DFT results

| formula | symmetry | case | method | remark | me* [m0] |
|---|---|---|---|---|---|
| Mo3WS8 | Imm2 | - | r²SCAN+rVV10 | doubtful | 0.63 |
| LaYSc2O6 | P-3m1, #164 | under biaxial strain of +2% in the (10-10) plane | DFT-LDA | - | 0.95 |